Calculations on the reaction O(surface) + 2 HF(g) → 2 F(surface) + H2O(g) on rearranged fluorinated wurtzite ZnO(10-10) with surface F, after 2.2 O/nm² are each replaced by 2 F (1.34 nm² surface cell) with RPBE//r2SCAN+rVV10 (remark: not checked against measurements; a rebuilt layer, which a real surface needn't reach) yield an average ΔE of reaction over the coverage range from zero to the present coverage of -0.08 eV.